First-principles data

Mg7Be8Al2Si15P32 [P-4, No. 81] by LAK → volume 19.0 Å³/atom
barium tungsten sulfide (BaWS4) [P2_1/c, No. 14] by r²SCAN → calculated band gap 2.06 eV
HfIrGe [Pnma] by r²SCAN → formation energy from the elements -0.90 eV atom⁻¹
magnesium manganese oxide (Mg4MnO5) [I4/m, No. 87] by r2SCAN+U → formation energy from the elements -2.81 eV atom⁻¹
thorium hafnium nitride (ThHf5N8) [P4_332, No. 212] by r²SCAN → volume 14.1 Å³/atom
KSi25P5 [Imm2, No. 44] by r2SCAN+rVV10 → density 2.35 g/cm3, formation energy with respect to competing phases 54 meV atom⁻¹, cohesive energy 4.55 eV atom⁻¹
gallium titanium oxide (GaTi36O18) [P3m1, No. 156] by LDA → bulk modulus B 204 GPa
Mn4SiSe8 [F-43m, No. 216] by r²SCAN → magnetic moment 1.22 μB per atom
barium yttrium fluoride (BaY2F8) [C2/m, No. 12], (100) facet by band alignment in G0W0 (on r2SCAN's bands) → ionisation energy of the most stable surface (G₀W₀) 11.46 eV, electron affinity χ of the lowest-energy surface from G_0W_0 -0.12 eV
ordered Rb0.5K0.5CuTe [Cm, No. 8] by r²SCAN → bulk modulus B 22 GPa
SiC [P-3m1] by r²SCAN → E_b (hydrogenic donor) 62.1 meV, effective Bohr radius of a hydrogenic donor 11.8 Å, effective static dielectric constant seen by a point charge 9.6
Li2MgGeSe4 [I-42m, No. 121], (112) facet by r2SCAN+rVV10 → surface energy 0.63 J m⁻²
nickel gallium sulfide (NiGa2S4) [P-3m1, No. 164] by r2SCAN+rVV10 → G-modulus 27 GPa, elastic modulus (E) 68 GPa
Zr4NbSi4 [Pnma], (031) surface by r²SCAN → surface energy 2.04 J m⁻²
ordered Ba0.25Ca0.75TeO4 [P2, No. 3] by r²SCAN → magnetic moment 0.00 μB per atom
CaCoSi2 [Cmcm], (170) surface, no spin by r²SCAN → surface energy 1.18 J m⁻²
K4Ba10CuNb15O50 [P2/m, No. 10] by r²SCAN → density 5.15 g/cm3, formation energy with respect to competing phases 27 meV atom⁻¹, cohesive energy 6.33 eV atom⁻¹
ScBeAlSiC3 [P63mc] by r²SCAN → magnetic moment 0.00 μB per atom
cadmium zinc beryllium selenide (Cd2ZnBeSe4) [Pmn2_1, No. 31] by r²SCAN → formation energy from the elements -0.80 eV atom⁻¹
Ag2CdGeSeS3 [Pc, No. 7] by DD-RSH-CAM with spin-orbit coupling → calculated E_g^dir − E_g (DD-RSH-CAM) 0.00 eV
sodium mercury telluride (Na16Hg3Te8) [R3m, No. 160] by r2SCAN+rVV10 → magnetic moment 0.00 μB per atom
Ni-Ga-Pb compound Ni3Ga3Pb [P-3m1, No. 164], (0001) facet, NM calculation by r²SCAN → surface energy 0.13 J m⁻²
CaGeO3 perovskite [Pnma] by DD-r2SCANH with spin-orbit coupling → DD-r²SCANH direct–fundamental gap difference E_g,dir − E_g 0.07 eV
calcium mercury molybdenum oxide (CaHgMo2O8) [I-4, No. 82] by G0W0@r2SCAN, before the exciton → calculated G₀W₀ quasiparticle gap (excitonic effects neglected) 3.60 eV